Calculations on polar orthorhombic HfO2 (space group Pca2₁) (single-domain (101) epitaxial film at +3% in-plane biaxial strain, 1 ∥ long axis, 3 ∥ polarization defined relative to the fluorite phase) with r2SCAN (remark: not checked against measurements; functionals disagree widely) yield a piezoelectric strain coefficient d33,f of a clamped thin film, normal to the film plane of -3.30 pm/V.
Calculations on polar orthorhombic ZrO2 (space group 29) with a cation-site Ge fraction of 6.25% (biaxially strained (+2%) (111) film, one Zr30Ge2O64 special quasi-random supercell, monodomain state, direction 1 the long axis and direction 3 the polar axis, with P measured from fluorite) with r2SCAN (remark: not checked against measurements; the polar phase is strongly distorted) yield a piezoelectric strain coefficient d33,f of a clamped thin film, normal to the film plane of 2.49 pm/V.
Calculations on ZrO2:Ba (Pca2₁, 3.12% cation-site substitution, 1.56% of O sites vacant for charge balance) (biaxially strained (-1%) (111) film, one Zr31BaO63 special quasi-random supercell, monodomain state, direction 1 the long axis and direction 3 the polar axis, with P measured from fluorite) with r2SCAN+rVV10 (remark: not checked against measurements) yield a piezoelectric strain coefficient d33,f of a clamped thin film, normal to the film plane of -3.54 pm/V.
Calculations on Gd-doped wurtzite GaN with Gd on 33.3% of cation sites ((0001) layer biaxially strained by +1%, one quasi-random Ga32Gd16N48 structure, one polar domain) with r2SCAN+rVV10 (remark: this method missed its lab check) yield a piezoelectric strain coefficient d33,f of a clamped thin film, normal to the film plane of 8.23 pm/V.
With PBEsol, we obtain for wurtzite Al0.75Sc0.25N with silicon substituted on 6.25% of cation sites and a compensating cation-vacancy concentration of 2.08% of cation sites ((0001) layer biaxially strained by +2%, one quasi-random Al32Sc12Si3N48 structure, one polar domain) (remark: the same calculation in r2SCAN+rVV10 missed its lab check) a piezoelectric strain coefficient d33,f of a clamped thin film, normal to the film plane of 18.96 pm/V.
With LDA, we obtain for Gd-doped wurtzite GaN with Gd on 8.33% of cation sites ((0001) layer biaxially strained by -3%, one quasi-random Ga44Gd4N48 structure, one polar domain) (remark: the same calculation in r2SCAN+rVV10 missed its lab check) a piezoelectric strain coefficient d33,f of a clamped thin film, normal to the film plane of 1.38 pm/V.
Calculations on B-doped wurtzite Al0.67Sc0.33N with B on 16.7% of cation sites ((0001) layer biaxially strained by +1%, one quasi-random Al24Sc16B8N48 structure, one polar domain) with r2SCAN (remark: the same calculation in r2SCAN+rVV10 missed its lab check) yield a piezoelectric strain coefficient d33,f of a clamped thin film, normal to the film plane of 13.50 pm/V.
With LDA, we obtain for B-doped wurtzite GaN with B on 16.7% of cation sites ((0001) layer biaxially strained by +1%, one quasi-random Ga40B8N48 structure, one polar domain) (remark: the same calculation in r2SCAN+rVV10 missed its lab check; linear only in small strains; functionals disagree widely) a piezoelectric strain coefficient d33,f of a clamped thin film, normal to the film plane of 1.21 pm/V.
With r2SCAN, we obtain for wurtzite AlN with silicon substituted on 6.25% of cation sites and a compensating cation-vacancy concentration of 2.08% of cation sites ((0001) layer biaxially strained by +2%, one quasi-random Al44Si3N48 structure, one polar domain) (remark: the same calculation in r2SCAN+rVV10 missed its lab check) a piezoelectric strain coefficient d33,f of a clamped thin film, normal to the film plane of 5.84 pm/V.
Calculations on HfO2:Al (Pca2₁, 6.25% cation-site substitution, 1.56% of O sites vacant for charge balance) (biaxially strained (-1%) (001) film, one Hf30Al2O63 special quasi-random supercell, monodomain state, direction 1 the long axis and direction 3 the polar axis, with P measured from fluorite) with PBEsol (remark: not checked against measurements) yield a piezoelectric strain coefficient d33,f of a clamped thin film, normal to the film plane of -2.26 pm/V.
Calculations on ZrO2:Ga (Pca2₁, 6.25% cation-site substitution, 1.56% of O sites vacant for charge balance) (biaxially strained (-1%) (001) film, one Zr30Ga2O63 special quasi-random supercell, monodomain state, direction 1 the long axis and direction 3 the polar axis, with P measured from fluorite) with PBEsol (remark: not checked against measurements) yield a piezoelectric strain coefficient d33,f of a clamped thin film, normal to the film plane of -2.03 pm/V.
With r2SCAN, we obtain for polar orthorhombic ZrO2 (space group 29) with a cation-site Ce fraction of 6.25% (biaxially strained (+2%) (111) film, one Zr30Ce2O64 special quasi-random supercell, monodomain state, direction 1 the long axis and direction 3 the polar axis, with P measured from fluorite) (remark: not checked against measurements) a piezoelectric strain coefficient d33,f of a clamped thin film, normal to the film plane of -1.53 pm/V.
Calculations on Y-doped wurtzite AlN with Y on 8.33% of cation sites ((0001) layer biaxially strained by +2%, one quasi-random Al44Y4N48 structure, one polar domain) with r2SCAN (remark: the same calculation in r2SCAN+rVV10 missed its lab check) yield a piezoelectric strain coefficient d33,f of a clamped thin film, normal to the film plane of 7.21 pm/V.
Calculations on Gd-doped wurtzite AlN with Gd on 33.3% of cation sites ((0001) layer biaxially strained by -2%, one quasi-random Al32Gd16N48 structure, one polar domain) with r2SCAN (remark: the same calculation in r2SCAN+rVV10 missed its lab check) yield a piezoelectric strain coefficient d33,f of a clamped thin film, normal to the film plane of 4.70 pm/V.
With PBEsol, we obtain for ZrO2:Gd (Pca2₁, 6.25% cation-site substitution, 1.56% of O sites vacant for charge balance) (biaxially strained (-1%) (001) film, one Zr30Gd2O63 special quasi-random supercell, monodomain state, direction 1 the long axis and direction 3 the polar axis, with P measured from fluorite) (remark: not checked against measurements; functionals disagree widely) a piezoelectric strain coefficient d33,f of a clamped thin film, normal to the film plane of -2.06 pm/V.
With r2SCAN, we obtain for Hf0.5Zr0.5O2:Ga (Pca2₁, 6.25% cation-site substitution, 1.56% of O sites vacant for charge balance) (biaxially strained (-1%) (001) film, one Hf15Zr15Ga2O63 special quasi-random supercell, monodomain state, direction 1 the long axis and direction 3 the polar axis, with P measured from fluorite) (remark: not checked against measurements) a piezoelectric strain coefficient d33,f of a clamped thin film, normal to the film plane of -1.89 pm/V.